DFT results

According to DFT-PBE, trigonal ordered Ga₀.₅Al₀.₅N [P3m1] has a lattice constant a of 3.172 Å, a lattice constant c of 5.143 Å, a density of 4.623 g/cm³ and a mean distance to the nearest neighbour of 1.922 Å.
At the DFT (LDA) level, orthorhombic MnCoPdNi [Pmm2] ((001) plane strained biaxially by -3%) (remark: doubtful) shows an energy relative to the unstrained cell of 19.39 meV/atom and a mean in-plane stress, positive in tension of -8.738 GPa.
At the HSEsol level, rhombohedral Y₃AlO₆ [R3] (using the In₃AlO₆ cell parameters) shows a theoretical band gap of 6.52 eV.
According to DFT-PBEsol, monoclinic Mg₂SnGeN₄ [Pc] ((001) plane strained biaxially by +1%) has a volume of 13.0 Å³/atom.
At the DFT (LDA) level, Ta3NbC3Si [Immm] shows a formation energy of -0.26 eV/atom.
According to DFT-r2SCAN, tetragonal BaSrHfTiO₆ [P4/nmm] (using the BaSrHfZrO₆ cell parameters) has a theoretical band gap of 1.97 eV.
At the PET-OMAD-S+D3(BJ) (machine-learned potential) level, trigonal In₄TeSeS₂ [P3m1] (remark: without LO-TO splitting) shows a highest zone-center phonon frequency of 271 cm-1.
At the r2SCAN+rVV10 level, WReTe4 [P-6m2] shows a formation energy of 0.05 eV/atom.
At the DFT-PBE level, rhombohedral RuCo₃Si₄ [R3] ((0001) plane strained biaxially by -0.75%) shows a volume of 11.5 Å³/atom.
According to DFT-PBE, trigonal WVS₂Te₂ [P3m1] (+4.5% (0001) biaxial strain, out-of-plane dimension fixed) has a net magnetic moment of 0.12 μB/atom.
According to GW (G₀W₀@PBEsol), rutile TiO2 [P42/mnm] has a theoretical band gap of 3.26 eV. Experiment gives it a band gap of 3.0 eV (rutile, bulk).
At the GLLB-SC level, cubic hafnium(IV) nitride (Hf₃N₄) [I-43d] shows a mean electron effective mass of 0.60 m_e.